Formula  Space group  System  Method  Remark  ¹⁴N nuclear quadrupole coupling constant [MHz]
wurtzite AlN  P63mc  C on N's site next to Zr on Al's site, charge +1, spin 1/2, about C3v symmetry, nucleus: N with 4 Al at 1.89 to 1.90 Å, 2.94 Å from the atom with the most spin, mean of 3 alike  DD-PBE0 on HSE06 geometries  the sign means little, as η is near 1  0.18